Sc0.7Tb0.3O1.5/SiGe stack by r2SCAN with hybrid band edges (remark: a learned potential made the glass; this method failed its lab check; 4f levels left out) → CBO (Sc0.7Tb0.3O1.5 minus SiGe) 2.136 eV, VBO (barrier for holes from SiGe into Sc0.7Tb0.3O1.5) 2.717 eV
NbCr2 deposited on 6H-SiC(000-1) by r2SCAN with HSE06 band edges (remark: this method failed its lab check) → Schottky barrier Φn 1.09 eV, Schottky barrier Φp 1.82 eV
Cu(111) [Fm-3m]/Sr3GaN3(0001) [P63/m] interface by r2SCAN+rVV10 with HSE06 band edges (remark: this method failed a lab check: a barrier's change between two metals on one substrate) → Schottky barrier Φn -0.25 eV, Schottky barrier Φp 1.67 eV
YIn3 on AlN(10-10) by r2SCAN with HSE06 band edges (remark: this method failed its lab check) → Schottky barrier Φn 2.18 eV, Schottky barrier Φp 3.43 eV
single-layer ZrS2 on an In(101) electrode by r2SCAN+rVV10 with HSE06 band edges (remark: this method failed a lab check: a barrier's change between two contacts, against spectra) → Schottky barrier Φn 0.283 eV, Schottky barrier Φp 1.703 eV
substitutional Sb at the Al(001)/Ge(001) interface, on the Ge site, 1.55·10¹⁴ at./cm² by HSE06 hybrid DFT (remark: an idealized interface; the same calculation in r2SCAN failed its lab check) → electron Schottky barrier height 0.38 eV, valence-band Schottky barrier 0.37 eV
VRh3(100) [Pm-3m]/Gd3NbO7(010) [Cmcm] interface by r2SCAN+rVV10 with HSE06 band edges (remark: this method failed a lab check: a barrier's change between two metals on one substrate; 4f levels left out) → Schottky barrier Φn 1.88 eV, Schottky barrier Φp 2.37 eV
Hf5Ga3 on GaAs(110) by r2SCAN with HSE06 band edges (remark: this method failed its lab check) → Schottky barrier Φn 0.31 eV, Schottky barrier Φp 0.92 eV
ZrNi3 deposited on Ge(001) by r2SCAN with HSE06 band edges (remark: this method failed its lab check) → Schottky barrier Φn 0.40 eV, Schottky barrier Φp 0.26 eV
ScPd2Ga deposited on c-BN(110) by r2SCAN with HSE06 band edges (remark: this method failed its lab check) → Schottky barrier Φn 2.74 eV, Schottky barrier Φp 3.04 eV
Y2BiO2(101) [I4/mmm]/InN(10-10) [P63mc] interface by r2SCAN+rVV10 with HSE06 band edges (remark: this method failed a lab check: a barrier's change between two metals on one substrate) → Schottky barrier Φn -0.70 eV, Schottky barrier Φp 1.39 eV
TiNi2Ga deposited on BP(110) by r2SCAN with HSE06 band edges (remark: this method failed its lab check) → Schottky barrier Φn 1.35 eV, Schottky barrier Φp 0.60 eV
Fd-3m PrMg2(100) on P4/nmm AgLaOS(102) by r2SCAN+rVV10 with HSE06 band edges (remark: this method failed a lab check: a barrier's change between two metals on one substrate; 4f levels left out) → Schottky barrier Φn 0.31 eV, Schottky barrier Φp 2.08 eV
YS deposited on 3C-SiC(110) by r2SCAN with HSE06 band edges (remark: this method failed its lab check) → Schottky barrier Φn 0.40 eV, Schottky barrier Φp 1.82 eV
WB deposited on 3C-SiC(001) by r2SCAN with HSE06 band edges (remark: this method failed its lab check) → Schottky barrier Φn 0.90 eV, Schottky barrier Φp 1.32 eV
R-3 Pd20Te7(10-11) on Pbcm CaNb2O4(010) by r2SCAN+rVV10 with HSE06 band edges (remark: this method failed a lab check: a barrier's change between two metals on one substrate) → Schottky barrier Φn 2.04 eV, Schottky barrier Φp 0.05 eV